Computed values

trigonal K$_{3}$Nb$_{2}$O$_{8}$Sc in P-3m1 by MACE-MPA-0 (machine-learned potential) -> lowest zone-centre optic mode frequency (negative when imaginary) 31.74 cm-1
rhombohedral GaH$_{6}$Y in R-3m, using the YRhH$_{6}$ cell parameters by GAM -> N(E) within ~0.2 eV of E$_{F}$ 0.066 states/eV per atom
monoclinic HfMgN$_{4}$TiZn in P2/m, +2.4% isotropic strain within the (001) plane by r²SCAN -> elastic strain energy 17.11 meV atom⁻¹, mean in-plane stress (negative in compression) 10.44 GPa
tetragonal CoCu$_{2}$HfSe$_{4}$ in I-42m by SCAN+rVV10 (remark: doubtful: it includes the strain energy of another functional's geometry) -> E$_{f}$ -0.6 eV/atom
KNCO in R3m by GGA-PBEsol -> E$_{f}$ -1.0 eV/atom
trigonal Br$_{2}$ClK$_{3}$ in P-3m1, pressure: 1 GPa by PET-MAD-S 1.6 (machine-learned potential) -> cell volume per atom 33 Å^3/atom
tetragonal Ag$_{2}$CdGeSe$_{4}$ in I-4 by GGA-PBEsol -> lowest zone-centre optic mode frequency (negative when imaginary) 18.85 cm-1
tetragonal Al$_{3}$BN$_{2}$P$_{2}$ in P-4m2 by TPSS (remark: doubtful) -> direction-averaged hole mass m$_{h}$ (harmonic mean) 0.448 m₀
monoclinic Hg$_{4}$Mg$_{2}$SSe$_{5}$ in Cm by HSE -> calculated energy gap 1.0 eV
trigonal Co$_{3}$Fe$_{2}$Sn in P-3m1 by TM -> N(E) within ~0.2 eV of E$_{F}$ 0.671 states/eV per atom, spin polarization P close to the Fermi level -49.15 %, highest spin moment of any atom 2.926 μ_B
CuAl2-type AgIn$_{2}$, -3% isotropic strain within the (110) plane by HISS -> calculated energy gap 0.0 eV; vs experimental value: unstrained AgIn2 (C16, I4/mcm): band gap 0 eV (a metal, no gap)
cubic calcium zirconium trioxide in Pm-3m, using the CaGeO$_{3}$ cell parameters by HISS -> lowest zone-centre optic mode frequency (negative when imaginary) -338.0 cm-1
VSnSSe3 in Cm by r2SCAN+D3(BJ) -> total magnetic moment per atom 0.2 Bohr magnetons per atom
tetragonal CdHg$_{4}$Te$_{5}$ in I-4m2 by GGA-PBEsol -> stiffness matrix element C44 20.27 GPa, ν$_{VRH}$ 0.349, longitudinal wave velocity of the polycrystalline aggregate 2.841 km/s, transverse sound velocity v$_{t}$ of the polycrystalline aggregate 1.367 km/s, θ$_{D}$^el 140.6 K
trigonal Ca$_{2}$PbTe$_{3}$ in P-3m1 by r²SCAN -> lowest zone-centre optic mode frequency (negative when imaginary) 47.16 cm-1, κ$_{l}$,avg (300 K) 1.702 W m⁻¹ K⁻¹, basal-plane (⊥ c) lattice thermal conductivity at room temperature 1.762 W m⁻¹ K⁻¹, κ$_{L}$,c(300 K) 1.582 W m⁻¹ K⁻¹, Tr(κ$_{L}$)/3 at room temperature with zero isotopic mass variance 1.720 W m⁻¹ K⁻¹
trigonal Bi$_{4}$Se$_{7}$Sn in P-3m1, using the SnBi$_{4}$S$_{7}$ cell parameters by r2SCAN+rVV10 -> lowest zone-centre optic mode frequency (negative when imaginary) 25.92 cm-1
monoclinic BrCl$_{5}$Cs$_{2}$Ge$_{2}$ in Cm by GGA-PBEsol -> E$_{f}$ -1.3 eV/atom
monoclinic Ca$_{3}$Ga$_{2}$Sb$_{4}$ in C2/c by r2SCAN0 (remark: doubtful) -> calculated direct band gap 1.200 eV
tetragonal Cu$_{4}$Ti$_{3}$ in I4/mmm, +2% biaxial (001) strain at constant perpendicular cell length by HSE -> total magnetic moment per atom 0.1 Bohr magnetons per atom
trigonal S$_{7}$SeTi$_{2}$W$_{2}$ in P3m1, +3% biaxial (0001) strain at constant perpendicular cell length by r2SCAN+D3(BJ) -> N(E) within ~0.4 eV of E$_{F}$ 0.303 states/eV per atom, elastic strain energy 26.11 meV atom⁻¹, mean in-plane stress (negative in compression) 6.964 GPa
K2Li2ZrSe4 in C222 by PET-OMAD-S (machine-learned potential) -> cell volume per atom 28 Å^3/atom
Rb2SrCd2S4 in C2/m, +2% biaxial strain in the (001) plane, other dimensions held by HSE -> calculated energy gap 2.7 eV
rhombohedral BaClPSr in R3m by PBEsol+D3(BJ) -> CBM effective mass 0.43 m₀
hexagonal GeNiTa in P6$_{3}$mc by PET-OMat-S (machine-learned potential) -> lowest zone-centre optic mode frequency (negative when imaginary) 117.7 cm-1
trigonal Mg$_{3}$Pb$_{3}$Se$_{5}$Te in P3m1 by r²SCAN -> E$_{f}$ -0.9 eV/atom
omega-Nb in P6/mmm, +3% uniaxial strain along [1-100] by HSEsol -> calculated energy gap 0.0 eV; vs experimental value: unstrained Nb (phase not stated): band gap 0 eV (a metal, no gap)
Sr2AuN in R-3m, on the lattice of Ca2AuN by HSE -> calculated direct band gap 0.861 eV
MgSnN2 in I-42d, +2% uniaxial strain along [100], other dimensions held by PET-MAD-S 1.6 (machine-learned potential) -> elastic strain energy 3.151 meV atom⁻¹, tension-positive uniaxial stress 3.535 GPa
calcium nickel phosphide (CaNi₂P₂) in Fmmm, at the lattice parameters of SmNi₂P₂ by GGA-PBEsol -> avg. NN distance r$_{NN}$ 2.407 angstrom, average nearest-neighbor distance at the 16-coordinate Ca site 3.009 angstrom
trigonal S$_{4}$Se$_{2}$V$_{3}$ in P3m1, using the Sn$_{3}$S$_{4}$Se$_{2}$ cell parameters by rVV10 -> total magnetic moment per atom 0.4 Bohr magnetons per atom
Ta2Pb in I4/mmm, -3.6% biaxial strain in the (110) plane by DFT-LDA -> N(E) within ~0.2 eV of E$_{F}$ 0.395 states/eV per atom, average v$_{F}$ 5.190 10⁵ m/s, elastic strain energy 59.11 meV atom⁻¹, mean in-plane stress (negative in compression) -15.03 GPa
tetragonal Cu$_{2}$IrPt in P4mm by revTPSS -> E$_{f}$ 0.1 eV/atom